Simulation summary

compound & space group & method & remark & ΔEf [eV per atom] & observed \\
\hline
LiH3Se2O6 & Pc & RPBE & it relaxed far from the starting structure & -0.94 & formation enthalpy -1371.7 kJ/mol (single crystal, 298.15 K, solution calorimetry) \\
Cu3N & Pm-3m & r2SCAN meta-GGA & - & 0.24 & formation enthalpy 75 kJ/mol (298 K) \\
GaBr3 & P2_1/c & PET-OMat (a learned potential that was trained on PBE), at its own relaxed structure and not DFT's & - & -0.84 & GaBr3 (phase not stated): formation enthalpy -386.6 kJ/mol (298 K) \\
D022 TiAl3 & I4/mmm & r2SCAN meta-GGA & - & -0.44 & formation enthalpy -0.3793 eV/atom (DO22, 298 K) \\
MoAg2I4O14 & C2/c & r2SCAN+D3 & - & -0.65 & - \\
paraelectric RbH2PO4 & I-42d & LAK & - & -1.95 & formation enthalpy -1569.7 kJ/mol, or -2.0336 eV/atom (298 K) \\
AgIO3 & Pca2_1 & HSE06 hybrid DFT & - & -0.21 & formation enthalpy -171.1 kJ/mol (298 K) \\
URu2Si2 & I4/mmm & r2SCAN+D4 & - & -0.83 & - \\